r2SCAN predicts that NaAu2AlF6 (R-3) (on the lattice of NaAg2AlF6) has a lowest optical phonon at the zone centre (negative if imaginary) of -45.93 cm⁻¹, a mean electronic relative permittivity of 3.098 and a long-wavelength refractive index (mean over directions) of 1.760.

rev-vdW-DF2 predicts that AuPd2Sr (R-3m) has a density of states within about 0.2 eV of the Fermi level of 0.414 states/eV per atom and a mean Fermi velocity of 7.152 10⁵ m/s.